crystal	space group	functional	heat of formation [eV/atom]
MgZnSe2	P63mc	MACE-MPA-0+D3(BJ) (machine-learned potential)	-0.96